Compound	Case	Method	Remark	Thermochemical threshold energy at 0 K [eV]
MoO2⁺ + NH2 + 2e⁻ channel in electron ionization of gas-phase MoO2(NH2)	-	CCSD(T)//ωB97X-D3(BJ)	not checked against measurements; some of this molecule's thresholds have a large triples correction	12.72
O atom elimination from PdOCl upon gas-phase electron capture to leave the PdCl⁻ anion	-	B2GP-PLYP-D3(BJ)//ωB97X-D3(BJ)	not checked against measurements	0.24
the gas-phase dissociative electron attachment e⁻ + Co(CO)2(NO)(CNMe) → Co(CO)(NO)(CNMe)⁻ + CO	CNMe: methyl isocyanide	ωB97M-V//ωB97X-D3(BJ)	not checked against measurements; the double hybrid and the other functionals disagree; spin-contaminated	0.17
O⁻ production by DEA to gas-phase MoOS2 with MoS2 as the neutral fragment	-	ωB97M-V//ωB97X-D3(BJ)	not checked against measurements; unsure, as CCSD(T) disagrees	4.18
gas-phase dissociative electron attachment e⁻ + ZnMe(CH2tBu) → ZnMe⁻ + CH2tBu	-	ωB97M-V//ωB97X-D3(BJ)	not checked against measurements	2.23
gas-phase reaction e + LaCl3(C2H4) → C2H4⁺ + LaCl3 + 2e	-	CCSD(T)//ωB97X-D3(BJ)	not checked against measurements	11.14
gas-phase dissociative ionization e⁻ + CF3OH → CF3O⁺ (much stretched) + H + 2 e⁻	parent molecule: trifluoromethanol	CCSD(T)//ωB97X-D3(BJ)	DFT may falsely share the charge between the ion's pieces	17.89
gas-phase dissociative electron attachment e⁻ + CoCl2(NCMe) → CoCl2⁻ + MeCN	NCMe: acetonitrile	r²SCAN-D4//ωB97X-D3(BJ)	not checked against measurements	-1.60